Task: estimate the r2SCAN ΔSCF on r2SCAN+rVV10 geometries result for an O atom (in C6H18N3O3Sn; bonded to O and C; accepting an H bond from O) of the adsorbed product of the step O-Sn(NMe2)3* + O3 → O-Sn(NMe2)2(NMeCH2-OOOH)* (earlier: Sn(NMe2)4 binds at O-H and loses NMe2 as HNMe2) on hydroxylated α-cristobalite SiO2(101) (single silanols, 4.9 OH/nm²) (at a coverage of 0.61/nm²) (remark: its lab check passed, but had no case like this; the product may have lower forms; less sure, as electrons probably drifted into a level that the hole pulls down).
Answer: oxygen 1s ionisation energy referred to the adsorbate-free surface's vacuum level after calibration against a single measured line 539.28 eV, O 1s core-level shift with respect to the substrate line 1.31 eV and core-hole screening contribution to the O 1s BE shift relative to the substrate signal -0.74 eV